Simulation summary

Formula, Functional, Remark, Theoretical Tauc band gap [eV], RI at 633 nm
a-Al₀.₃₇Si₀.₃₆B₀.₂₇O₁.₆₈, r2SCAN with HSE06's shift, a learned potential made the glass, 6.842, 1.506
amorphous Hf66Sc22Si12 oxynitride with 22% N, r2SCAN with HSE06's shift, a learned potential made the glass, 4.075, 2.189
"a-SiCaBOxNy (Si:Ca:B = 86:8:6, O:N = 65:35)", r2SCAN with HSE06's shift, a learned potential made the glass, 5.271, 1.695
a-B₀.₃₇Al₀.₂₉Ca₀.₂₃Na₀.₁₁O₁.₂₇₅, r2SCAN with HSE06's shift, a learned potential made the glass, 6.080, 1.599